Crystal  Space group  Case  Theory  Result
Rh$_{2}$MnTe$_{2}$Se$_{2}$  C2/m  at a temperature of 600 K  r2SCAN  median speed (heat carriers along the best direction) 1.7 km/s; median lifetime (heat carriers along the best direction) 3.2 ps
SnSeS  P6$_{3}$mc  at a temperature of 300 K  r2SCAN+rVV10  median speed (heat carriers along the worst direction) 1.4 km/s; median lifetime (heat carriers along the worst direction) 51 ps
Mo$_{2}$MnO$_{8}$  P$\bar{1}$  at a temperature of 300 K  r2SCAN+U+rVV10  median speed (heat carriers along the best direction) 3.2 km/s; median lifetime (heat carriers along the best direction) 14 ps
Al$_{3}$LiCs$_{2}$F$_{12}$  R$\bar{3}$m  at a temperature of 300 K  r2SCAN  median speed (heat carriers along the best direction) 1.9 km/s; median lifetime (heat carriers along the best direction) 1.1 ps
Sn$_{2}$K$_{2}$Si$_{2}$O$_{7}$  P$\bar{3}$m1  at a temperature of 300 K  r2SCAN  median speed (heat carriers along the worst direction) 2.1 km/s; median lifetime (heat carriers along the worst direction) 8.5 ps
BaNd2O4  Pnma  at 300 K  r2SCAN  median speed (heat carriers along the worst direction) 1.9 km/s; median lifetime (heat carriers along the worst direction) 17 ps
Pt$_{2}$KSe$_{3}$  R$\bar{3}$m  at a temperature of 300 K  r2SCAN+rVV10  median speed (heat carriers along the worst direction) 0.79 km/s; median lifetime (heat carriers along the worst direction) 38 ps
Pt$_{3}$BiO$_{8}$  P6$_{3}$mc  at a temperature of 300 K  r2SCAN  median speed (heat carriers along the best direction) 2.0 km/s; median lifetime (heat carriers along the best direction) 35 ps